Calculated properties

initially bare rutile SnO2(110), after adsorbing 1.6 HBr per nm² (1.29 nm² cell) was studied in r2SCAN+rVV10 (remark: from a provisional projection; sensitive to the slab's thickness), where its average ICOHP of the Br-Sn bonds for added Br coordinated to 1 Sn equals -4.71 eV and its mean BO(Br–Sn) by ICOBI, added Br bonded to 1 Sn equals 0.70.